Calculated properties

Task: estimate the r2SCAN meta-GGA result for a Si vacancy with added 4 H near the interface of SiO2 on 4H-SiC(11-20) (depth 2.3 Å in 4H-SiC, interface 1) (remark: one site in one model; the defect moves or rebonds away from this site; its rebonding leaves an atom further out short of a bond; not checked against measurements).
Answer: binding energy (positive if bound) relative to 4 separate atoms of interstitial H 6.8 Å into the 4H-SiC (Fermi level at the VBM of 4H-SiC) 7.60 eV and binding energy (positive if bound) relative to 4 separate atoms of interstitial H 6.8 Å into the 4H-SiC (Fermi level at mid-gap of 4H-SiC) 14.85 eV